{"compound": "MoSSe", "space_group": "Pnnm", "system": "sheet, 2 layers", "method": "rVV10", "remark": "doubtful", "m_e* [m0]": 0.85}